* alpha-alumina, Cl_O-O_i, charge state +1, C1 symmetry: r²SCAN (remark: the structure may be metastable in r2SCAN) d(O–O) at the defect 1.415 Å, total spin magnetic moment 0 μ_B
* alpha-quartz silica [No. 154], point defect O_i, charge state 0, C1 symmetry: HSE06 at r²SCAN's lattice d(O–O) at the defect 1.441 Å
* monoclinic hafnium oxide, O_i-O_i, charge state -2, C1 symmetry: RPBE at r²SCAN's lattice d(O–O) at the defect 1.450 Å
* monoclinic ZrO2 [P21/c], interstitial O, charge 0, at a 3-fold site of O, C1 symmetry: PBEsol at r²SCAN's lattice d(O–O) at the defect 1.467 Å
* InGaZnO4 [P2/m], interstitial O, Ga and Zn ordered in rows, charge +1, C1 but nearly Cs symmetry: RPBE at r²SCAN's lattice d(O–O) at the defect 1.404 Å